DFT results

DFT (r2SCAN) run on F-modified Al(111) (4.8 F nm⁻² added to the bare surface), recoil ejection of F from the surface, F recoil perpendicular to and away from the surface, outermost site, 1 F–Al surface bond, cell area 0.83 nm², 0 K (remark: this method missed its lab check on differences between elements' cohesive energies) finished: frozen-geometry removal energy E_rem of neutral F = 7.03 eV
HSE06 on r2SCAN geometries run on amorphous HfO2 with 6.7 OH per nm², then modified (OH replaced by Br: 6.7 per nm²), recoil ejection of HfBr2 from the surface, kick along the outward normal to the group HfBr2 as a whole, which has 2 Hf-O and 1 Hf-Br bonds to the surface and whose Hf lies 2.07 Å below the highest atom, 1.19 nm² cell at 0 K (remark: not checked against measurements; may be of another electronic state than r2SCAN's; a learned potential made the glass) finished: energy to remove a neutral HfBr₂ fragment to infinity without any relaxation = 11.54 eV
RPBE on r2SCAN geometries run on H/Si(111) (initially one H atop each surface Si) with 0.9 × 10¹⁴ cm⁻² of the H replaced by I, recoil ejection of I from the surface, I recoil perpendicular to and away from the surface, outermost site, 1 I–Si surface bond, cell area 1.15 nm², 0 K (remark: the same calculation in r2SCAN missed its lab check on differences between elements' cohesive energies) finished: frozen-geometry removal energy E_rem of neutral I = 2.78 eV
RPBE on r2SCAN geometries run on OH-bearing amorphous InGaZnO₄ in reconstructed form, with HF added at 0.9 per nm², recoil ejection of F from the surface, 1.16 nm² slab at 0 K, F launched along the outward normal from 0.22 Å below the top atom, 1 bond to substrate Ga (remark: not checked against measurements; a learned potential made the glass) finished: frozen-geometry removal energy E_rem of neutral F = 5.29 eV
PBEsol on r2SCAN geometries run on amorphous SiO₂ with 4.1 Si-CH₃ per nm², recoil ejection of Si(CH3) from the surface, whole Si(CH₃) group kicked along the outward surface normal, 3 Si–O bonds to the surface, group's Si atom 2.25 Å below the topmost atom, 1.45 nm² cell, 0 K (remark: not checked against measurements; a learned potential made the glass) finished: energy to remove a neutral Si(CH₃) fragment to infinity without any relaxation = 15.58 eV